Calculated properties

HSE06 predicts that BeAlRhO4 in Pnma has a magnetic moment per atom of 0.00 μB/atom.
r2SCANh gives AuTi₁₅O₃₂ in P1̄ (remark: the magnetic order is undecided) a magnetic moment per atom of 0.02 μB/atom.